Calculated properties

InGaTe2, sheet by SCAN (remark: doubtful) => ionization energy 5.47 eV
AsClMgZn, freestanding sheet, -0.5% equibiaxial in-plane strain by GGA-PBE (remark: doubtful) => ionization energy 4.65 eV
AlBSb2, freestanding sheet by PBE+D3 => ionization energy 4.82 eV
PtS6TiZr, freestanding sheet, at the lattice parameters of HfZrTiS6 by HSE03 => ionization energy 6.80 eV
BiGe2S5Sb, freestanding sheet, +2.25% equibiaxial in-plane strain by GGA-PBEsol (remark: doubtful) => ionization energy 5.66 eV
GaSe, sheet, +1.5% uniaxial strain along a shortest lattice vector by r²SCAN => ionization energy 6.02 eV
Ge3S2Se4, sheet by HSE (remark: doubtful) => ionization energy 5.89 eV
PbSe, freestanding sheet by GGA-PBEsol => ionization energy 4.40 eV
MoTe2, sheet by GGA-PBE => ionization energy 4.88 eV
CdCl2, freestanding sheet by PBE0@PBE => ionization energy 9.29 eV
OSn, freestanding sheet by LDA (remark: doubtful: it relaxed to a cell whose proportions differ from the given one's by over 8%) => ionization energy 5.77 eV
PtS2, freestanding sheet by HSEsol => ionization energy 7.06 eV
BiSbSe3, sheet by GGA-PBE => ionization energy 5.64 eV
SSe3W2, freestanding sheet by GGA-PBEsol (remark: doubtful) => ionization energy 5.11 eV
GeSb2SeTe3, freestanding sheet, +4% equibiaxial in-plane strain by GGA-PBEsol (remark: doubtful) => ionization energy 4.79 eV
HfO3TeZr, freestanding sheet, uniaxial ε = -1% along the shortest lattice translation by GGA-PBE (remark: doubtful) => ionization energy 5.16 eV
PtSe2, freestanding sheet by LDA => ionization energy 5.72 eV
Ga4Se3S, sheet, -1% biaxial strain in its plane by GGA-PBEsol => ionization energy 6.02 eV
GaInSe2, freestanding sheet, uniaxial ε = +3.2% along the shortest lattice translation by HSE06@PBE (remark: doubtful) => ionization energy 6.25 eV
WSSe, sheet by GGA-PBEsol (remark: doubtful) => ionization energy 5.10 eV
GaIn3SSe3, freestanding sheet, -2.4% equibiaxial in-plane strain by HSE06@PBE (remark: doubtful) => ionization energy 6.26 eV
Ge2SeTe, freestanding sheet, uniaxial ε = +1% along the shortest lattice translation by GGA-PBE => ionization energy 4.45 eV
Ge2SSe, freestanding sheet by PBE0@PBE => ionization energy 4.79 eV
BN, freestanding sheet by HSE06@PBE => ionization energy 6.62 eV